Relaxed structures from a DFT study of CHOH adsorbed on Rh(211) precovered with 1.7 (EtCp) per nm²

They can include metastable forms and reference structures, such as a clean host or a free molecule. Learned potentials proposed many of the starting structures, and made any amorphous part.

A slab (C22H29ORh120), relaxed in rev-vdW-DF2 with the first 60 atoms held:
172
Lattice="13.4753 0 0 -2.6951 13.2031 0 0 0 25" pbc="T T F"
Rh 6.738 0 6
Rh -0.27 1.32 6
Rh 6.199 2.641 6
Rh -0.808 3.961 6
Rh 5.66 5.281 6
Rh -1.347 6.601 6
Rh 5.121 7.922 6
Rh -1.887 9.242 6
Rh 4.582 10.562 6
Rh -2.426 11.883 6
Rh 2.156 0.44 6.778
Rh 8.624 1.76 6.778
Rh 1.617 3.081 6.778
Rh 8.085 4.401 6.778
Rh 1.078 5.721 6.778
Rh 7.546 7.042 6.778
Rh 0.539 8.362 6.778
Rh 7.007 9.682 6.778
Rh 0 11.002 6.778
Rh 6.468 12.323 6.778
Rh 11.05 0.88 7.556
Rh 4.043 2.2 7.556
Rh 10.511 3.521 7.556
Rh 3.504 4.841 7.556
Rh 9.972 6.161 7.556
Rh 2.965 7.482 7.556
Rh 9.433 8.802 7.556
Rh 2.426 10.122 7.556
Rh 8.894 11.443 7.556
Rh 1.887 12.763 7.556
Rh 0 0 8.334
Rh 6.468 1.32 8.334
Rh -0.539 2.641 8.334
Rh 5.929 3.961 8.334
Rh -1.078 5.281 8.334
Rh 5.39 6.601 8.334
Rh -1.617 7.922 8.334
Rh 4.851 9.242 8.334
Rh -2.156 10.562 8.334
Rh 4.312 11.883 8.334
Rh 8.894 0.44 9.112
Rh 1.887 1.76 9.112
Rh 8.355 3.081 9.112
Rh 1.347 4.401 9.112
Rh 7.816 5.721 9.112
Rh 0.808 7.042 9.112
Rh 7.277 8.362 9.112
Rh 0.27 9.682 9.112
Rh 6.738 11.002 9.112
Rh -0.269 12.323 9.112
Rh 4.312 0.88 9.89
Rh 10.78 2.2 9.89
Rh 3.773 3.521 9.89
Rh 10.241 4.841 9.89
Rh 3.234 6.161 9.89
Rh 9.702 7.482 9.89
Rh 2.695 8.802 9.89
Rh 9.163 10.122 9.89
Rh 2.156 11.443 9.89
Rh 8.624 12.763 9.89
Rh 13.193 1.315 10.65
Rh 6.181 2.637 10.659
Rh 12.649 3.956 10.653
Rh 5.641 5.282 10.66
Rh 12.109 6.607 10.659
Rh 5.106 7.922 10.659
Rh 11.576 9.242 10.661
Rh 4.573 10.556 10.659
Rh 11.034 11.878 10.669
Rh 4.023 13.199 10.66
Rh 2.132 0.436 11.427
Rh 8.606 1.752 11.39
Rh 1.593 3.061 11.418
Rh 8.064 4.411 11.396
Rh 1.046 5.718 11.4
Rh 7.52 7.046 11.42
Rh 0.524 8.381 11.421
Rh 6.993 9.667 11.418
Rh -0.014 10.992 11.425
Rh 6.447 12.31 11.401
Rh 11.057 0.867 12.175
Rh 4.04 2.196 12.185
Rh 10.507 3.526 12.178
Rh 3.51 4.833 12.188
Rh 9.972 6.184 12.202
Rh 2.963 7.494 12.197
Rh 9.433 8.8 12.194
Rh 2.43 10.128 12.185
Rh 8.899 11.425 12.208
Rh 1.883 12.77 12.211
Rh 13.467 0.002 13.034
Rh 6.469 1.324 13.045
Rh 12.92 2.631 13.019
Rh 5.931 3.954 13.034
Rh 12.373 5.287 13.018
Rh 5.383 6.607 13.029
Rh 11.852 7.929 13.022
Rh 4.847 9.253 13.036
Rh 11.313 10.552 13.027
Rh 4.307 11.891 13.023
Rh 8.873 0.451 13.701
Rh 8.316 3.064 13.686
Rh 1.311 4.42 13.674
Rh 7.795 5.685 13.687
Rh 0.78 7.006 13.67
Rh 6.71 11.036 13.685
Rh -0.298 12.316 13.67
Rh 1.81 1.769 13.842
Rh 7.217 8.352 13.819
Rh 0.22 9.662 13.886
Rh 3.698 3.527 14.447
Rh 3.185 6.152 14.4
Rh 2.162 11.429 14.439
Rh 8.57 12.797 14.419
Rh 4.234 0.878 14.464
Rh 10.729 2.215 14.487
Rh 10.194 4.774 14.475
Rh 9.634 7.448 14.476
Rh 2.65 8.756 14.483
Rh 9.088 10.115 14.48
H -0.573 4.066 15.504
C 11.081 3.633 15.91
C 1.97 1.896 16.003
C 7.324 8.39 15.968
C 0.175 8.922 15.969
C 0.155 10.354 16.011
H -0.7 8.279 16.076
H 4.917 10.813 16.079
H -0.745 10.956 16.137
H 6.281 8.188 16.24
H 10.225 12.254 16.244
C 3.014 0.883 16.265
H 0.931 1.721 16.308
C 2.617 3.201 16.282
O 12.352 3.907 16.319
H 4.444 5.824 16.317
C 8.381 7.394 16.256
C 1.545 8.485 16.31
C 7.936 9.707 16.267
C 1.506 10.841 16.349
C 4.255 1.548 16.543
H 8.157 6.363 16.535
C 4.014 3 16.571
H 2.041 4.079 16.582
C 9.594 8.087 16.578
C 9.32 9.532 16.616
C 2.352 9.654 16.552
H 7.337 10.573 16.552
H 0.066 13.073 16.572
H 1.747 7.504 16.746
H 10.453 3.484 16.811
H 5.953 3.856 16.796
H 5.125 1.098 17.027
H 1.645 11.725 16.982
H 10.452 7.643 17.089
C 4.537 10.851 17.114
H 4.024 11.817 17.235
C 4.963 3.934 17.279
C 4.531 5.395 17.343
H 4.138 8.72 17.261
H 11.215 10.197 17.327
C 9.939 11.95 17.272
C 3.601 9.675 17.39
H 8.888 12.239 17.433
C 10.152 10.451 17.472
H 3.561 5.516 17.849
H 5.39 10.838 17.809
H 5.274 6.002 17.881
H 10.551 12.534 17.975
H 5.099 3.553 18.311
H 3.284 9.706 18.453
H 9.933 10.195 18.528

A slab (C22H29ORh120), relaxed in rev-vdW-DF2 with the first 60 atoms held:
172
Lattice="13.4753 0 0 -2.6951 13.2031 0 0 0 25" pbc="T T F"
Rh 6.738 0 6
Rh -0.27 1.32 6
Rh 6.199 2.641 6
Rh -0.808 3.961 6
Rh 5.66 5.281 6
Rh -1.347 6.601 6
Rh 5.121 7.922 6
Rh -1.887 9.242 6
Rh 4.582 10.562 6
Rh -2.426 11.883 6
Rh 2.156 0.44 6.778
Rh 8.624 1.76 6.778
Rh 1.617 3.081 6.778
Rh 8.085 4.401 6.778
Rh 1.078 5.721 6.778
Rh 7.546 7.042 6.778
Rh 0.539 8.362 6.778
Rh 7.007 9.682 6.778
Rh 0 11.002 6.778
Rh 6.468 12.323 6.778
Rh 11.05 0.88 7.556
Rh 4.043 2.2 7.556
Rh 10.511 3.521 7.556
Rh 3.504 4.841 7.556
Rh 9.972 6.161 7.556
Rh 2.965 7.482 7.556
Rh 9.433 8.802 7.556
Rh 2.426 10.122 7.556
Rh 8.894 11.443 7.556
Rh 1.887 12.763 7.556
Rh 0 0 8.334
Rh 6.468 1.32 8.334
Rh -0.539 2.641 8.334
Rh 5.929 3.961 8.334
Rh -1.078 5.281 8.334
Rh 5.39 6.601 8.334
Rh -1.617 7.922 8.334
Rh 4.851 9.242 8.334
Rh -2.156 10.562 8.334
Rh 4.312 11.883 8.334
Rh 8.894 0.44 9.112
Rh 1.887 1.76 9.112
Rh 8.355 3.081 9.112
Rh 1.347 4.401 9.112
Rh 7.816 5.721 9.112
Rh 0.808 7.042 9.112
Rh 7.277 8.362 9.112
Rh 0.27 9.682 9.112
Rh 6.738 11.002 9.112
Rh -0.269 12.323 9.112
Rh 4.312 0.88 9.89
Rh 10.78 2.2 9.89
Rh 3.773 3.521 9.89
Rh 10.241 4.841 9.89
Rh 3.234 6.161 9.89
Rh 9.702 7.482 9.89
Rh 2.695 8.802 9.89
Rh 9.163 10.122 9.89
Rh 2.156 11.443 9.89
Rh 8.624 12.763 9.89
Rh 13.187 1.316 10.655
Rh 6.175 2.638 10.655
Rh 12.65 3.962 10.654
Rh 5.635 5.286 10.657
Rh 12.114 6.601 10.652
Rh 5.104 7.923 10.665
Rh 11.571 9.237 10.665
Rh 4.569 10.556 10.659
Rh 11.034 11.878 10.656
Rh 4.027 13.191 10.651
Rh 2.14 0.442 11.39
Rh 8.605 1.745 11.401
Rh 1.59 3.083 11.403
Rh 8.059 4.398 11.397
Rh 1.053 5.724 11.428
Rh 7.527 7.047 11.396
Rh 0.519 8.346 11.419
Rh 6.987 9.691 11.414
Rh -0.016 10.992 11.394
Rh 6.448 12.309 11.419
Rh 11.059 0.866 12.194
Rh 4.038 2.207 12.205
Rh 10.514 3.517 12.174
Rh 3.508 4.844 12.234
Rh 9.975 6.173 12.171
Rh 2.97 7.474 12.195
Rh 9.431 8.826 12.206
Rh 2.434 10.114 12.196
Rh 8.895 11.448 12.191
Rh 1.885 12.769 12.2
Rh 6.473 1.321 12.993
Rh 12.923 2.63 13.025
Rh 5.927 3.976 13.005
Rh 12.385 5.288 13.023
Rh 5.389 6.603 13.036
Rh 11.849 7.926 13.041
Rh 4.856 9.237 13.036
Rh -2.159 10.579 13.032
Rh 4.313 11.877 13.028
Rh -2.693 13.196 13.027
Rh 8.866 0.468 13.687
Rh 1.841 1.74 13.682
Rh 8.306 3.084 13.704
Rh 1.336 4.368 13.684
Rh 7.804 5.715 13.7
Rh 7.267 8.326 13.684
Rh 0.233 9.71 13.676
Rh -0.283 12.328 13.689
Rh 0.744 7.033 13.822
Rh 6.686 10.993 13.819
Rh 9.659 7.436 14.415
Rh 2.105 11.444 14.403
Rh 4.309 0.863 14.484
Rh 10.714 2.248 14.471
Rh 3.722 3.482 14.518
Rh 10.208 4.816 14.483
Rh 3.159 6.152 14.479
Rh 2.605 8.81 14.468
Rh 9.105 10.095 14.478
Rh 8.553 12.771 14.467
H -0.547 3.964 15.494
H 7.366 2.897 15.628
C 11.086 3.644 15.906
H 0.38 0.534 16.039
C 0.853 7.089 15.976
C 6.809 11.034 15.97
H 5.774 10.809 16.243
O 12.367 3.881 16.314
C 1.951 6.14 16.271
H -0.179 6.849 16.259
C 1.413 8.432 16.25
C 7.897 10.074 16.272
H 3.266 11.14 16.348
C 7.377 12.369 16.252
H 6.647 5.159 16.41
H 9.45 0.02 16.532
C 3.591 1.22 16.475
C 5.032 1.22 16.528
C 3.156 2.628 16.482
H 0.777 9.282 16.507
C 5.487 2.585 16.57
C 4.336 3.446 16.598
H 1.758 5.118 16.599
C 3.14 6.889 16.56
C 2.807 8.32 16.592
H 7.705 9.045 16.58
C 9.09 10.812 16.576
C 8.768 12.247 16.6
C 6.898 3.014 16.661
H 2.951 0.4 16.796
H 5.665 0.374 16.798
H 2.149 2.927 16.774
H 10.456 3.529 16.812
H 4.367 4.474 16.948
C 0.246 0.152 17.065
C 7.116 4.453 17.117
H 8.189 4.692 17.146
H 4.031 6.51 17.065
H 4.688 9.183 17.092
H 9.974 10.4 17.066
H -1.949 12.374 17.117
H 11.763 1.037 17.301
H 7.466 2.295 17.278
C 12.237 0.048 17.41
C 3.635 9.273 17.413
C 3.197 10.733 17.384
H 2.16 10.857 17.731
H 0.752 0.835 17.764
H 3.845 11.353 18.023
H 6.694 4.626 18.12
H 3.612 8.913 18.461
H 9.438 12.966 18.477

A slab (C22H29ORh120), relaxed in rev-vdW-DF2 with the first 60 atoms held:
172
Lattice="13.4753 0 0 -2.6951 13.2031 0 0 0 25" pbc="T T F"
Rh 6.738 0 6
Rh -0.27 1.32 6
Rh 6.199 2.641 6
Rh -0.808 3.961 6
Rh 5.66 5.281 6
Rh -1.347 6.601 6
Rh 5.121 7.922 6
Rh -1.887 9.242 6
Rh 4.582 10.562 6
Rh -2.426 11.883 6
Rh 2.156 0.44 6.778
Rh 8.624 1.76 6.778
Rh 1.617 3.081 6.778
Rh 8.085 4.401 6.778
Rh 1.078 5.721 6.778
Rh 7.546 7.042 6.778
Rh 0.539 8.362 6.778
Rh 7.007 9.682 6.778
Rh 0 11.002 6.778
Rh 6.468 12.323 6.778
Rh 11.05 0.88 7.556
Rh 4.043 2.2 7.556
Rh 10.511 3.521 7.556
Rh 3.504 4.841 7.556
Rh 9.972 6.161 7.556
Rh 2.965 7.482 7.556
Rh 9.433 8.802 7.556
Rh 2.426 10.122 7.556
Rh 8.894 11.443 7.556
Rh 1.887 12.763 7.556
Rh 0 0 8.334
Rh 6.468 1.32 8.334
Rh -0.539 2.641 8.334
Rh 5.929 3.961 8.334
Rh -1.078 5.281 8.334
Rh 5.39 6.601 8.334
Rh -1.617 7.922 8.334
Rh 4.851 9.242 8.334
Rh -2.156 10.562 8.334
Rh 4.312 11.883 8.334
Rh 8.894 0.44 9.112
Rh 1.887 1.76 9.112
Rh 8.355 3.081 9.112
Rh 1.347 4.401 9.112
Rh 7.816 5.721 9.112
Rh 0.808 7.042 9.112
Rh 7.277 8.362 9.112
Rh 0.27 9.682 9.112
Rh 6.738 11.002 9.112
Rh -0.269 12.323 9.112
Rh 4.312 0.88 9.89
Rh 10.78 2.2 9.89
Rh 3.773 3.521 9.89
Rh 10.241 4.841 9.89
Rh 3.234 6.161 9.89
Rh 9.702 7.482 9.89
Rh 2.695 8.802 9.89
Rh 9.163 10.122 9.89
Rh 2.156 11.443 9.89
Rh 8.624 12.763 9.89
Rh 13.195 1.317 10.652
Rh 6.182 2.638 10.658
Rh 12.652 3.96 10.659
Rh 5.643 5.282 10.657
Rh 12.112 6.605 10.658
Rh 5.112 7.923 10.654
Rh 11.576 9.241 10.66
Rh 4.574 10.558 10.656
Rh 11.035 11.879 10.668
Rh 4.025 13.199 10.653
Rh 2.128 0.442 11.422
Rh 8.608 1.754 11.389
Rh 1.592 3.068 11.424
Rh 8.067 4.411 11.396
Rh 1.047 5.717 11.415
Rh 7.521 7.045 11.419
Rh 0.523 8.362 11.427
Rh 6.99 9.668 11.421
Rh -0.019 10.986 11.425
Rh 6.445 12.311 11.4
Rh 11.059 0.87 12.178
Rh 4.04 2.201 12.179
Rh 10.513 3.529 12.181
Rh 3.511 4.834 12.194
Rh 9.974 6.185 12.204
Rh 2.957 7.476 12.18
Rh 9.429 8.802 12.193
Rh 2.42 10.121 12.183
Rh 8.896 11.428 12.205
Rh 1.883 12.771 12.191
Rh 13.47 0.007 13.038
Rh 6.472 1.328 13.037
Rh 12.927 2.632 13.023
Rh 5.934 3.953 13.033
Rh 12.384 5.297 13.019
Rh 5.385 6.606 13.023
Rh 11.835 7.926 12.998
Rh 4.841 9.241 13.031
Rh 11.306 10.561 13.029
Rh 4.305 11.889 13.025
Rh 8.87 0.451 13.698
Rh 8.319 3.065 13.687
Rh 1.323 4.426 13.679
Rh 7.793 5.683 13.686
Rh 6.7 11.039 13.683
Rh -0.297 12.308 13.671
Rh 0.784 7.037 13.779
Rh 7.21 8.347 13.819
Rh 1.823 1.763 13.857
Rh 0.218 9.686 13.872
Rh 3.22 6.151 14.404
Rh 2.148 11.469 14.398
Rh 8.567 12.796 14.42
Rh 4.25 0.857 14.455
Rh 10.727 2.215 14.487
Rh 3.713 3.519 14.453
Rh 10.201 4.777 14.477
Rh 9.623 7.446 14.477
Rh 2.688 8.804 14.484
Rh 9.07 10.114 14.472
H -0.54 3.983 15.466
C -0.349 8.663 15.749
H -1.435 8.613 15.79
C 11.103 3.632 15.903
C 0.503 7.467 15.855
C 2.025 1.847 16.021
C 7.314 8.38 15.969
C 0.436 9.825 16.044
H 0.085 6.53 16.243
H 6.277 8.158 16.243
C 3.072 0.832 16.273
H 0.989 1.671 16.336
C 2.676 3.152 16.302
O 12.386 3.888 16.295
H 4.543 5.766 16.328
C 8.388 7.406 16.264
C 1.83 7.952 16.303
C 7.899 9.71 16.258
H 9.743 12.403 16.333
C 1.81 9.392 16.402
H 4.61 9.862 16.386
H 0.016 10.763 16.416
C 4.317 1.497 16.534
H 7.28 10.569 16.527
C 4.078 2.948 16.567
H 2.103 4.025 16.621
H 8.182 6.376 16.559
C 9.588 8.123 16.578
C 9.29 9.567 16.6
H 0.137 13.016 16.578
H 10.482 3.512 16.814
H 6.03 3.776 16.768
H 2.525 7.316 16.858
H 2.632 11.298 16.921
H 5.193 1.045 17.004
H 11.183 10.462 17.028
H 10.446 7.696 17.104
C 5.048 3.865 17.267
C 4.641 5.331 17.349
C 2.679 10.25 17.291
C 4.14 9.818 17.382
C 10.142 10.532 17.387
C 9.692 11.99 17.368
H 8.662 12.111 17.734
H 4.234 8.788 17.762
H 3.681 5.458 17.874
H 5.401 5.922 17.882
H 10.349 12.615 17.99
H 4.7 10.478 18.061
H 5.196 3.473 18.293
H 2.224 10.27 18.302
H 10.164 10.176 18.437
